oxygen vacancy (V_O) close to the interface between amorphous Al₂O₃ and amorphous InGaZn₄O₇ (0.2 Å into the amorphous InGaZn4O7 from interface 2) was studied in HISS (remark: one site in one model; a metastable level in HSE06; the same calculation in HSE06 missed its lab check), where its defect level (+1/0) above EV of a-InGaZn₄O₇ equals 2.40 eV. Within r2SCAN, a V_O + H + F complex near the a-HfO₂/a-InGaZn₄O₇ interface (0.2 Å into the amorphous HfO2 from interface 1) (remark: one site in one model; one charge is only metastable; includes a wider rearrangement of the stack; the same calculation in HSE06 missed its lab check) is found to have a defect level (+2/0) above EV of a-InGaZn₄O₇ of 2.87 eV.